DFT results

* surface-bound Al(CH3CH(CH2)CH3)Br2 on the (110) facet of gamma-phase TiAl terminated by aluminum atoms: detailed balance with unit sticking on r²SCAN+rVV10//rev-vdW-DF2 (remark: the same calculation in rev-vdW-DF2 missed its lab check on binding energies; the slab's lower magnetic state isn't used) log10 k_des (s⁻¹) at 200 °C -3.3, log10 k_des (s⁻¹) at 300 °C 0.3, log10 k_des (s⁻¹) at 400 °C 2.9
* cubic Ir (space group Fm-3m), under [210] uniaxial tensile stress: r²SCAN E_strain at tensile strain ε = 1% 2.5 meV per atom, E_strain at tensile strain ε = 2.5% 14.7 meV per atom, E_strain at tensile strain ε = 5% 54.3 meV per atom, E_strain at tensile strain ε = 7.5% 112.0 meV per atom
* reaction Ni(EtCp)* + H* → Ni* + EtCpH* on Ni(111), EtCpH: 1-ethylcyclopentadiene: rev-vdW-DF2 (remark: this method puts whole depositions too far uphill) energy of reaction with all species adsorbed separately 0.90 eV
* θ-Al2O3 (space group C2/m), interstitial H (H_i), lowest-energy structure on the migration pathway: HSE (remark: not checked against measurements) lowest principal value of the elastic dipole tensor for q = -1, E_F = E_VBM (positive = expansive) 2.1 eV, intermediate principal double-force moment of the defect (elastic dipole, positive = expansive), charge -1, Fermi level at the top of the valence band 6.6 eV, maximum eigenvalue of the elastic dipole tensor P_ij for q = -1 and E_F = E_VBM (positive = expansive) 12.4 eV
* single Re atom on S-deficient freestanding monolayer 1T-SnS2, with a closest pair of S atoms removed from the top and bottom surfaces: rev-vdW-DF2 on r²SCAN+rVV10 geometries (remark: the same calculation in r2SCAN+rVV10 missed its lab check; a second code binds it more weakly) −ΔE_ads at the most stable site, relative to the free atom 6.47 eV
* amorphous InGaZnO4, O atom (bonded to 1 In, 1 Ga and 1 Zn; to 1 In, 1 Ga and 2 Zn without the defect; 2.69 Å from the defect) at an O vacancy holding one H (charge -1; as H on metal; the missing O was bonded to 1 In, 1 Ga and 1 Zn; nearest metals Zn at 2.0 Å, In at 2.1 Å, Ga at 2.2 Å, Ga at 2.6 Å and Ga at 2.9 Å): r²SCAN (remark: not checked against measurements; a learned potential made the glass; it may ionize in a larger cell; metals trap two of the electrons, and in HSE06 such forms are almost never as stable as charge +1; without the cell's charged background, about 0.2 eV higher per unit of positive charge; with the core hole its sign may differ) initial-state O 1s core-level shift (CLS) from the mean O binding energy in the defect-free film -0.35 eV, initial-state O 1s core-level shift (CLS) from the same atom's binding energy in the pristine structure -0.28 eV
* polar o-HfO2 co-doped with cation-site Ta (3.12%) and anion-site N (1.56%), unstressed, disorder represented by a single Hf31TaO63N quasirandom cell: r²SCAN+rVV10 cell volume divided by the number of cation sites 33.05 Å3, average polar distortion amplitude per anion, measured from the fluorite positions 0.285 Å
* stepwise complex formation reaction [Cu(H2O)6]²⁺ + F⁻ ⇌ [CuF(H2O)5]⁺ + H2O in aqueous medium: PBE0-D3(BJ)/SMD//B3LYP-D4 with no outer waters (remark: the same calculation in ωB97M-V/SMD missed its lab check; the method's mean absolute error on like measurements is 8.8 log units) log10 of the stability constant at 25 °C 16.0
* wurtzite ZnO, Ir atom occupying a Zn lattice site (Ir_Zn): DD-RSH-CAM (remark: spin-orbit coupling matters here, and is left out; less sure for a partly filled d or f shell; the host's gap may be too wide) trap level E_t − E_v (+3/+2) 1.54 eV, trap depth E_c − E_t (+3/+2) 2.40 eV, trap level E_t − E_v (+2/+1) 2.54 eV, trap depth E_c − E_t (+2/+1) 1.40 eV, trap level E_t − E_v (+1/0) 2.93 eV, trap depth E_c − E_t (+1/0) 1.02 eV
* Si-doped anatase TiO2 (1 Si replacing Ti per 16 f.u.), stress-free, space group P-4m2, the ideal anatase cell's axes a ≤ b, single domain at 0 K and fixed strain: DFT-LDA (remark: the same calculation in r2SCAN+rVV10 missed its lab check) dielectric constant along b between fields of ±1 MV/cm 45.4, induced polarisation along the b axis at 1 MV/cm 3.94 μC/cm², b-axis energy storage density (ESD) at 1 MV/cm 1.96 J/cm³
* amorphous oxide with a metal composition of In:Ga:Zn = 10:1:1, O atom (bonded to 4 In; 2.67 Å from the defect) at an O vacancy holding one H (charge +1; as H on metal; the missing O was bonded to 4 In; nearest metals In at 2.2 Å, In at 2.2 Å, In at 2.3 Å, In at 2.3 Å and In at 3.4 Å): HSE06 on r²SCAN geometries (remark: such values missed their lab check; a learned potential made the glass) ¹⁷O quadrupole coupling C_Q (eQV_zz/h) -1.62 MHz
* C2H2/Mo(111): rev-vdW-DF2 adsorption-induced change in zero-point energy 0.01 eV, net adsorbate charge (Bader partitioning of the electron density) -1.44 e, work-function difference between the surface with and without the adsorbate, one adsorbate per 1.2 nm² -0.11 eV, top harmonic vibrational frequency of the adsorbed species 2566 1/cm
* dissociation of adsorbed SiClF into SiCl* and F* on Si-terminated TaSi2(10-12): rev-vdW-DF2 (remark: not checked against measurements) energy of reaction with all species adsorbed separately -0.29 eV
* surface reaction CH2N_ads → CH2_ads + N_ads on CoAl(110), Al/Co termination: RPBE//rev-vdW-DF2 barrier height from the adsorbed reactant to the transition state 1.92 eV
* electron-attachment-induced cleavage of vapor-phase CClBrI into neutral CClBr and the atomic iodine anion: r²SCAN-D4//ωB97X-D3(BJ) (remark: not checked against measurements) thermochemical reaction threshold ΔE(0 K) -1.17 eV
* Si(100)-(2×1):H with one H on each dimer atom, etch step (*Si)2(*SiH)SiH + H2O(g) → (*Si)2SiH(OH) + *SiH2 (H2O breaking the Si-Si dimer bond), 1.18 nm^2 surface supercell: transition-state theory on r²SCAN+rVV10 (remark: this method missed its lab check on barriers) log10 of the rate in s⁻¹ at which a free site reacts over the barrier with the gas at 1 Torr, 25 °C -16.5, log10 of the rate in s⁻¹ at which a free site reacts over the barrier with the gas at 1 Torr, 250 °C -8.3, log10 of the rate in s⁻¹ at which a free site reacts over the barrier with the gas at 1 Torr, 600 °C -3.8, log10 of the kinetic constant in s⁻¹ for the adsorbed molecule passing over the barrier at 25 °C -10.8, log10 of the kinetic constant in s⁻¹ for the adsorbed molecule passing over the barrier at 250 °C -1.2
* the Σ19 (116)[1-10] symmetric tilt grain boundary in fcc Rh: r²SCAN (remark: this method missed its lab check) grain boundary formation energy 1.414 J m-2, V_exc/A 0.26 Å
* a free-standing (101) film of 4 cation layers cut from anatase (I41/amd) TiO2, 2×1 cell, with 4 H2O taken up on each face per 39 Å² cell: PBEsol on r²SCAN+rVV10 geometries (remark: the same calculation in r2SCAN+rVV10 missed its lab check) surface energy per unit area (mean of both faces, relative to the crystal and free H2O at 0 K) -0.81 J m-2, adsorption energy per H2O relative to the bare film (negative if favorable) -0.840 eV
* SiF* dissociation to F* and Si* on the Si-terminated (112) surface of tetragonal MoSi2: harmonic transition-state theory on optB88-vdW//rev-vdW-DF2 (remark: the same calculation in rev-vdW-DF2 missed its lab check on barriers; the surface itself rearranges) log10 of the rate constant of the forward reaction in s⁻¹ at 200 °C 6.4, log10 of the rate constant of the forward reaction in s⁻¹ at 300 °C 7.5, log10 of the rate constant of the forward reaction in s⁻¹ at 400 °C 8.3, 300 °C reverse rate constant per site at unit coverages, log10(k/s⁻¹) 1.7
* lone scandium atom on a free-standing one-layer 1H-TaS2 membrane with one missing S atom in the top face, at the saddle point for penetration through the sheet: rev-vdW-DF2 energy penalty for distorting the sheet 4.59 eV
* gas-phase dissociative electron attachment e⁻ + SiCl3(NHMe) → SiCl2(NHMe) + Cl⁻: r²SCAN-D4//ωB97X-D3(BJ) (remark: not checked against measurements) thermochemical reaction threshold ΔE(0 K) 1.04 eV
* gas-phase reaction Al(OiPr)3 + H2O → Al(OH)(OiPr)2 + iPrOH: transition-state theory on CCSD(T)//PBE0-D3(BJ) (remark: not checked against measurements; the saddle lies below the separated products; the reactants first form a complex; the barrier from the reactants' complex may be much higher) log10 of the reaction frequency per molecule (s⁻¹) in 100 Pa of co-reactant at 400 °C 6.8
* amorphous oxide with a metal composition of In:Ga:Zn = 3:2:1, O atom (bonded to 3 In and 1 Ga; 2.97 Å from the defect) at an O vacancy holding one H (charge +1; as H on metal; the missing O was bonded to 3 In and 1 Ga; nearest metals In at 1.9 Å, In at 2.2 Å, In at 2.6 Å, Ga at 2.7 Å and In at 3.8 Å): HSE06 on r²SCAN geometries (remark: such values missed their lab check; a learned potential made the glass) ¹⁷O quadrupole coupling C_Q (eQV_zz/h) 3.50 MHz
* polar o-ZrO2 co-doped on the cation sublattice with In (3.12%) and Ta (3.12%), 0 GPa, one Zr30InTaO64 quasirandom supercell, spatially uniform +P to −P switching, cross-plane oxygen motion through Pbcm: r²SCAN+rVV10 (remark: this method missed its lab check; real films switch at far lower fields) theoretical intrinsic coercivity from the steepest slope of the polarization-reversal path, forward 13.8 MV/cm, E_c (intrinsic, max. path slope, backward) 13.8 MV/cm
* amorphous HfO2 with 6.7 OH per nm², reaction [C4H9O3P]H* + HfCl4 → [C4H9O3P]HfCl3* + HCl at a full inhibitor layer of butylphosphonic acid (bound by BuPO3H2 + OH* → PC4H10O3* + H2O; 3.3 per nm²), less one molecule per cell,, 1.19 nm² cell, gas at 10 Pa: transition-state theory on r²SCAN+rVV10 (remark: not checked against measurements; one patch of a glass that a learned potential made; the reference layer relaxed to a lower form; with estimated vibrations) base-10 logarithm of the per-site net rate in s⁻¹ at 150 °C, assuming no competing reactions 2.4, base-10 logarithm of the per-site net rate in s⁻¹ at 250 °C, assuming no competing reactions 4.0, base-10 logarithm of the per-site net rate in s⁻¹ at 350 °C, assuming no competing reactions 4.1
* Gd,Ti-codoped polar orthorhombic (Pca2_1) HfO2 with Gd on 6.25% and Ti on 3.12% of the cation sites and compensating vacancies on 1.56% of the O sites, zero stress, one Hf29Gd2TiO63 SQS supercell, best unconstrained minimum-energy path found for switching 32 f.u.: HSE06 on r²SCAN+rVV10 geometries (remark: not checked against measurements) polarization switching barrier 30.6 meV per formula unit
* gas-phase dissociative ionization e⁻ + PdCl2(PMe3) → PdCl(PMe3) + Cl⁺ + 2 e⁻: B2GP-PLYP-D3(BJ)//ωB97X-D3(BJ) (remark: not checked against measurements) thermochemical reaction threshold ΔE(0 K) 16.30 eV
* first intermediate of Si–Ge bond scission in SiF3-GeH3 (SiGe cluster model) by aqueous OH⁻, 3 further explicit waters, etchant at 1 mol/L, associative path; at this point: adduct: B3LYP-D4/C-PCM internuclear distance of the scissile Si–Ge bond to the leaving group 2.390 Å, internuclear separation R(Si–O) of the new bond 1.873 Å, ∠(new ligand–central atom–leaving group) 92 deg
* SiH3(NEt2) adsorbed on bare Co(0001), non-dissociative adsorption, θ = 1.19 nm⁻²: r²SCAN+rVV10 (remark: partly dissociated, with a bond stretched by over 18%; at best metastable, as a reacted form is lower in r2SCAN+rVV10) minimum Si-Co distance between adsorbate Si and surface Co 2.24 Å, minimum N-Co distance between adsorbate N and surface Co 2.21 Å, minimum H-Co distance between adsorbate H and surface Co 1.56 Å, largest-magnitude change in Si-H bond length on adsorption (signed) 0.295 Å, largest-magnitude change in Si-N bond length on adsorption (signed) 0.088 Å, largest-magnitude change in C-N bond length on adsorption (signed) 0.028 Å
* monoclinic IrTe2 (space group C2), crystal structure from r2SCAN, cell edges b, a, c in order of increasing length: HSE06 + Boltzmann transport with a constant mean free path (remark: not checked against measurements; without dispersion, so weakly bound layers or chains may lie too far apart) Δρ_⊥/ρ_0 (orbital, averaged over three axes, Bλ = 100 T·nm) 4.0 %, Δρ_⊥/ρ_0 (orbital, averaged over three axes, Bλ = 1000 T·nm) 150 %, longitudinal orbital magnetoresistance Δρ/ρ at Bℓ = 100 T nm, averaged over three axes 2.4 %, longitudinal orbital magnetoresistance Δρ/ρ at Bℓ = 1000 T nm, averaged over three axes 38 %
* pristine platinum (111) surface, one impact of a neutral 6.8 eV Xe atom, incidence angle 45° from the surface normal, impact parameters 0.97 and 1.34 Å to two top-layer Pt atoms, slab at 0 K, depth measured from the topmost host atom, positive inward: r²SCAN molecular dynamics (remark: one trajectory, not a mean) ΔPE at 129 fs 2.86 eV, ΔPE at 135 fs 2.84 eV, ΔPE at 193 fs 1.81 eV, ΔPE at 246.9 fs 1.92 eV, ΔPE at 273.8 fs 1.72 eV, ΔPE at 327.9 fs 1.16 eV
* gas-phase dissociative ionization e⁻ + SnMe3(NSi2H6) → SnMe3⁺ + NSi2H6 + 2 e⁻: r²SCAN-D4//ωB97X-D3(BJ) (remark: not checked against measurements) thermochemical reaction threshold ΔE(0 K) 9.88 eV